When CdAlInO4 in Imma is calculated with DFT-HSE06, the E_f is -1.98 eV atom⁻¹.
We ran DFT-PBEsol on ZnCd5Se3TeS2 in Pm and found that its E_f is -0.54 eV atom⁻¹.
We ran MACE-MPA-0 (machine-learned potential) on Hf3TiPt6Ni6 in Fmm2 and found that its E_f is -0.80 eV atom⁻¹.
When SrPbSn2O6 in I-42m is calculated with DFT-HSE06, the E_f is -1.86 eV atom⁻¹.
When VNi6Si in P4/mmm is calculated with TM (remark: doubtful: it includes the strain energy of another functional's geometry), the E_f is -0.38 eV atom⁻¹.
When Hf5NbFe4 in P4/mmm is calculated with TM (remark: doubtful: it includes the strain energy of another functional's geometry), the E_f is -0.24 eV atom⁻¹.
When VTa2NbC4 in R-3m is calculated with DFT-PBEsol, the E_f is -0.61 eV atom⁻¹.
We ran DFT-r2SCAN on TiNbMo2N4 in P-6m2 and found that its E_f is -0.99 eV atom⁻¹.
We ran vdW-DF2 on MgGe2I6 in C2/m (remark: doubtful: it includes the strain energy of another functional's geometry) and found that its E_f is -0.98 eV atom⁻¹.
We ran PET-OMAD-S (machine-learned potential) on La5Ga2 in C2/c and found that its E_f is -0.43 eV atom⁻¹.
When KLiZnTe2 in I-4m2 is calculated with PET-OMat-S (machine-learned potential), the E_f is -0.87 eV atom⁻¹.
When Ti8Ga4CN3 in P-3m1 is calculated with DFT-r2SCAN, the E_f is -1.23 eV atom⁻¹.
We ran r2SCAN+SOC on V5Ga3 in I-4m2 (remark: doubtful: it includes the strain energy of another functional's geometry) and found that its E_f is -0.23 eV atom⁻¹.
We ran DFT-PBEsol on Sc2NiAg in P4/mmm and found that its E_f is -0.40 eV atom⁻¹.
We ran DFT (LDA) on AgAuO3 in Cc (remark: doubtful: it includes the strain energy of another functional's geometry) and found that its E_f is -0.25 eV atom⁻¹.
We ran DFT-r2SCAN on La2SnO in P4/nmm and found that its E_f is -2.09 eV atom⁻¹.